Calculated properties

[PBEsol] Ga3NP2 in I-4m2, -0.75% biaxial strain parallel to (001): cell volume per atom = 16.7 Å^3/atom
[PET-OMat-S (machine-learned potential)] wurtzite magnesium selenide in P6_3mc: cell volume per atom = 26.9 Å^3/atom